Computed values

[r2SCAN + Landauer transport] Mg_Sc substitution at the Σ5 (210)[001] STGB in Cu3Au-type Al3Sc, solute coverage 0.89 atoms/nm² (remark: this method missed its lab check on pure metals' clean boundaries; may not be converged): excess specific resistance relative to the clean boundary = 0.24 fΩ m², area-specific resistance = 1.78 fΩ m², mean electron reflection probability = 50.6 %, Landauer conductance per unit area = 0.2846 ×10¹⁵ S/m²
[ωB97M-V/SMD//B3LYP-D4] the aqueous cleavage of the Si-C bond of Si(OH)2-CH2 in the ring Si(OH)2CH2(SiH2CH2)2 (a cluster model of SiC or SiCO) by F⁻, 3 further explicit waters, etchant at 1 mol/L, associative path (remark: this method missed its lab check): ΔEel(separated reactants → reactant complex) = -50.6 kJ/mol, Eel(TS1, Si-F formation) − Eel(separated reactants) = -5.0 kJ/mol, electronic energy of the intermediate adduct with respect to the isolated reactants = -17.0 kJ/mol, electronic energy of TS2 (Si-C bond cleavage and H transfer) relative to the separated reactants = 78.2 kJ/mol, relative electronic energy of the product complex (separated reactants set to zero) = -120.6 kJ/mol
[r2SCAN+rVV10] one Ta atom on suspended single-layer 1H-WSe2 with one O substituting for Se on the upper side (remark: this method missed its lab check; the highest hop lies on one face, not in the crossing): transition-state energy for penetration relative to the free atom = -1.40 eV, ETS for penetration vs. bulk Ta = 6.90 eV, ΔETS for passing through the sheet (ref. adatom on pristine sheet) = 0.59 eV
[r2SCAN on HSE06 geometries] diamond cubic Si, vanadium on a lattice site, charge 0, spin 1/2, about D2d symmetry, nucleus: Si with 4 Si at 2.35 to 2.36 Å, 3.88 Å from the atom with the most spin, mean of 8 alike (remark: the ground state is unsure; sensitive to the k-mesh): atomic spin population (Voronoi partitioning) = 0.003 electrons
[r2SCAN-D4//ωB97X-D3(BJ)] the gas-phase dissociative ionization e⁻ + HfF4(PH3) → HfF4⁺ + PH3 + 2 e⁻ (remark: not checked against measurements): thermochemical threshold at 0 K = 14.13 eV
[PBEsol ΔSCF on r2SCAN+rVV10 geometries] hydroxylated cubic bixbyite In2O3(111) (3.4 bridging OH/nm²), surface O atom (bonded to H and 3 In; 0.3 Å below the surface's top heavy atom; one of 3 alike): binding energy Eb of the oxygen 1s level with respect to the vacuum level on a scale anchored to one measured peak = 536.39 eV, ΔBE(O 1s) vs. the substrate peak = 2.33 eV
[PBE0-D3(BJ)/SMD//B3LYP-D4 with no outer waters] aqueous equilibrium [WO3(OH)]⁻ + C2H5NO2 ⇌ [WO2(C2H4NO2)(OH)2]⁻, ligand, in any protonation state: glycinate (remark: not checked against measurements, and ωB97M-V/SMD's mean absolute error on binding constants is 8.1 log units): common logarithm of the reaction equilibrium constant at 25 °C = 1.7
[r2SCAN] cubic InP [F-43m], silicon substitutional on indium next to an indium vacancy defect (SiIn–VIn), charge -2, Cs symmetry, local vibrational mode: the 4th highest of 6 found about its light atoms, mostly of atoms other than the defect's Si, in a phonon gap (remark: further local modes may be missing): fraction of the mode's kinetic energy on a P atom 2.25 Å from the defect's Si atom = 0.47, modal KE fraction (nearby In, higher value of 2) = 0.06, normalised kinetic energy distribution (KED) weight of the In atom contributing less to the mode out of 2 nearby = 0.06, greater of the fractional contributions to the mode kinetic energy from the 2 P neighbours 2.34 Å away from the Si of the defect = 0.06, mode KE fraction on one P at 2.34 Å from defect Si (lower of 2 values) = 0.06, proportion of the vibrational mode's kinetic energy localised on the silicon of the defect = 0.05
[LAK with a full core hole on r2SCAN geometries] amorphous InGaZnO4, O atom (neighbours Ga at 1.82 Å (which has 5 O), In at 2.03 Å (6 O), Zn at 2.25 Å (5 O)), defect-free, quenched sample 5, 1 eV broadening, energy scale calibrated to ZnO's measured peak (remark: not checked against measurements; a learned potential made the glass): O K-edge XANES peak height (absolute cross section, peak 1 of 2) = 1.09 Mb, O K-edge absorption cross section at the 2nd of 2 peaks = 0.69 Mb
[DD-RSH-CAM] rutile TiO2 [P42/mnm], Ta on Ti's site (remark: a further charge may be stable; this method missed its lab check): maximum stable charge state, q_max = 1 e, minimum stable charge q_min = 0.00 e
[HSE06 on r2SCAN+rVV10 geometries] a free-standing (110) film of 6 cation layers cut from tetragonal (P42/nmc) ZrO2, indexed on a 3.6 × 3.6 × 5.2 Å cell, with 2 H2O taken up on each face per 26 Å² cell (remark: not checked against measurements; sensitive to the arrangement of H; the k-mesh can miss a band edge): EA (bulk band edge, mean of both faces) = 1.12 eV
[PBEsol on rescaled r2SCAN geometries] cubic cobalt silicide (CoSi2) [Fm-3m], self-supporting film (orientation (111), thickness 1.84 nm), atomic layers: 18, termination: Si on Co (both surfaces), as-cut outer layer spacing: 0.77 Å, adsorbate: O (ordered, top surface), coverage: 8.2 atoms/nm², temperature: 300 K, current direction: [1-21] (remark: not checked against measurements): ballistic Landauer conductance per unit width at μ − EF = -0.2 eV = 18.6 G₀/nm, ballistic Landauer conductance per unit width at μ − EF = -0.1 eV = 17.8 G₀/nm, ballistic Landauer conductance per unit width at μ − EF = +0.1 eV = 16.9 G₀/nm, ballistic Landauer conductance per unit width at μ − EF = +0.2 eV = 15.7 G₀/nm
[r2SCAN] amorphous In-Ga-Zn-O (In:Ga:Zn = 1:4:1), O atom (bonded to 2 Ga and 1 Zn; 3.02 Å from the defect) at an O vacancy (charge 0; the missing O was bonded to 3 Ga; nearest metals Ga at 1.6 Å, Ga at 1.7 Å, Ga at 2.4 Å, Ga at 2.8 Å and Ga at 3.2 Å) (remark: such values missed their lab check; a learned potential made the glass): electric quadrupole coupling constant C_Q of the O-17 nucleus = 5.32 MHz, EFG asymmetry parameter η = 0.18
[r2SCAN + defect scattering theory] cubic molybdenum silicide (Mo3Si) [Pm-3n], phosphorus substitutional on molybdenum (PMo) (remark: not checked against measurements): Δρ0/c in the dilute limit = 15.0 μΩ cm per at.%
[PBEsol on r2SCAN geometries] hexagonal titanium silicide (Ti5Si3) [P63/mcm], Ni solute, rich limits from the elemental reference phases or the onset of spontaneous vacancy formation, neglecting secondary compound phases (remark: not checked against measurements; a lower electronic state may exist): equilibrium interstitial diffusion activation energy Q in the Ti-rich limit, measured from its lowest-energy site = 1.10 eV, equilibrium interstitial diffusion activation energy Q in the Si-rich limit, measured from its lowest-energy site = 1.12 eV
[ωB97X-D3(BJ)] gaseous Al(OAc)2, name: bis(acetato)aluminium: Hirshfeld charge on Al = 0.36 e, Hirshfeld charge on each acetato ligand = -0.18 e, integrated spin density on the Al atom (Hirshfeld partitioning) = 0.81, Hirshfeld spin population on each acetato ligand = 0.09